Computed values

AsBa2BiGa [P21/m]; r2SCAN+rVV10; ΔE_f -0.98 eV per atom
CuPd6Ti [P4/mmm]; DFT (r2SCAN); ΔE_f -0.38 eV per atom
Ba3Ni(CN)3 [P63/m]; DFT (r2SCAN); ΔE_f -0.67 eV per atom
CeCl6Cs2Rb [Fm-3m]; r2SCAN+U; ΔE_f -2.44 eV per atom
Cu3La2Pt [Pmm2]; DFT (r2SCAN); ΔE_f -0.51 eV per atom
Cl5GaInLi [C2/c]; r2SCAN+rVV10; ΔE_f -1.48 eV per atom
FeNiTa2 [Amm2]; DFT (r2SCAN); ΔE_f -0.07 eV per atom
AgAu2Bi [P4/mmm]; DFT (r2SCAN); ΔE_f 0.08 eV per atom
In2O3 [R3m]; DFT (r2SCAN); ΔE_f -1.74 eV per atom; vs experiment: In2O3 (cubic, Ia-3): formation enthalpy = -925.79 kJ/mol (298.15 K)
Cu6Zn3Ge [P21/m]; DFT (r2SCAN); ΔE_f -0.03 eV per atom
BaMnSnS4 [Fdd2]; r2SCAN+rVV10; ΔE_f -1.29 eV per atom
Y8GeSb5 [I-4]; r2SCAN+rVV10; ΔE_f -1.17 eV per atom
Al8Mg3Sr3 [Immm]; DFT (r2SCAN); ΔE_f -0.22 eV per atom
AuC4Ti6 [Cmcm]; DFT (r2SCAN); ΔE_f -0.87 eV per atom
In4La3Rh4 [Immm]; DFT (r2SCAN); ΔE_f -0.73 eV per atom
CaS4Ti2 [C2/m]; DFT (r2SCAN); ΔE_f -1.82 eV per atom
Fe4Si7Ta4 [I4/mmm]; DFT (r2SCAN); ΔE_f -0.47 eV per atom
CrGa2MnRu4 [P4/mmm]; DFT (r2SCAN); ΔE_f -0.28 eV per atom
Ba2Mg5Zn4 [C2/m]; DFT (r2SCAN); ΔE_f -0.11 eV per atom
Au3Cu4Pd2 [C2/m]; DFT (r2SCAN); ΔE_f -0.11 eV per atom
Gd2OSe2 [Pnma]; DFT (r2SCAN); ΔE_f -2.74 eV per atom
Ir2Sc3Si4 [Pnma]; DFT (r2SCAN); ΔE_f -1.03 eV per atom
CeCsSe4Sn [P21/m]; r2SCAN+rVV10; ΔE_f -1.36 eV per atom
P4Ru6Zn [P-6m2]; DFT (r2SCAN); ΔE_f -0.48 eV per atom